First-principles data

Compound, Symmetry, Theory, Remark, Magnetic moment [μB per atom]
CsBiGe2O6, Pm, r²SCAN, -, 0.0
LaRuOsGe2, I-4m2, r2SCAN+rVV10, -, 0.0
Na2CuBN2, I4/mmm, HSE06, -, 0.0
OsGa2Sn, P4_2/mnm, PBEsol, -, 0.0
Ba2SnSb2, Immm, r2SCAN+rVV10, -, 0.0
BaRhPd, Imma, r²SCAN, the magnetic order is undecided, 0.1
ThGa2, I4_1/amd, r2SCAN+rVV10, -, 0.0
Ba(OH)F, Imm2, r2SCAN+rVV10, -, 0.0
TlPm2I2, R-3m, rev-vdW-DF2, 4f moments left out, 0.0
potassium hexachloroplumbate, P312, r2SCAN+rVV10, -, 0.0
Sc2TiIrPt2, P4mm, PBEsol, -, 0.0
NaCuTe, P21/m, r2SCAN+rVV10, -, 0.0
LiScSe2, I4_1/amd, r²SCAN, -, 0.0
NbBeH, Cmcm, r²SCAN, -, 0.0
Bi2I5Cl, P1, r2SCAN+rVV10, -, 0.0
NaZnN, P4/nmm, r²SCAN, -, 0.0
SrIrP, I4_1md, r²SCAN, -, 0.0
NaMg2CdIn2, P4/mmm, r²SCAN, -, 0.0
aluminum phosphide, P4_2/mnm, r²SCAN, -, 0.0
LiPd2Cu, R-3m, PBEsol, -, 0.0
AlTiN2, R-3m, r²SCAN, -, 0.0
Ba2Sc2Pb2O, I4/mmm, LDA, -, 0.0
rubidium hydrogen selenide, Pmc2_1, r2SCAN+rVV10, -, 0.0
AgLuS2, P3m1, r2SCAN+rVV10, -, 0.0